| formula | space group | case | functional | result |
|---|---|---|---|---|
| Ti2SnC MAX phase | P63/mmc | (10-11) surface | r²SCAN | surface energy γ 1.76 J/m2 |
| pseudobrookite CoTi2O5 | - | - | r²SCAN+U+rVV10 | G-modulus 70 GPa; Young's modulus 187 GPa |
| In15ReSe16S8 | P1 | - | HSE06 | computed energy gap 1.42 eV |
| cesium zinc zirconium selenide (Cs2ZnZrSe4) | Fddd | - | HSE06 | computed minimum direct band gap 3.43 eV; computed electronic band gap Eg with SOC included 3.42 eV |